tetragonal LaAu2Cd2 (No. 139) was studied in DFT-r2SCAN, where its net magnetic moment μ equals 0.00 μ_B/atom.
trigonal Li6CaAlSi (No. 156) was studied in DFT-r2SCAN, where its cell volume per atom equals 17.6 Å³/atom.
Within DFT-r2SCAN, hexagonal Ti2SbS (No. 194) is found to have a cell volume per atom of 17.7 Å³/atom.
Within the Bethe-Salpeter equation (on r2SCAN's bands), tetragonal RbN4Br (No. 123) is found to have a S_1 exciton binding energy (BSE) of 1.385 eV, a splitting between the lowest singlet and the lowest bright exciton of 315 meV, a total oscillator strength of the first bright excitonic transition of 1.01 per nm³ and a f_osc (first bright exciton, optimal polarization) of 3.0 per nm³.